First-principles data

According to DD-PBE0 on HSE06 geometries, gold replacing germanium in argutite (germanium dioxide) (charge 0, spin 1/2, about C2h symmetry, nucleus: Ge with 6 O at 1.86 to 1.91 Å, 3.47 Å from the atom with the most spin, mean of 4 alike) has an e²qQ/h of ⁷³Ge of 19.6 MHz and an atomic spin population (Voronoi partitioning) of 0.001 electrons.